| formula | space group | functional | result |
|---|---|---|---|
| Rh2Au4In7Sn | Pm | r2SCAN | density 10.28 g cm⁻³; average distance from each atom to its closest neighbor 2.739 angstrom; lattice parameter along the a axis 7.420 angstrom; unit-cell edge length b 4.243 angstrom; cell parameter along the c axis 10.14 angstrom; conventional unit cell angle β 104.0 deg |
| MgCd5SeTe5 | P3m1 | PET-OMat-S (machine-learned potential) | single-crystal elastic constant C44 12.00 GPa; isotropic Poisson ratio (VRH) 0.330; isotropic aggregate VP 3.221 km s⁻¹; transverse sound velocity vt of the polycrystalline aggregate 1.621 km s⁻¹; Debye temperature derived from elastic moduli 165.8 K |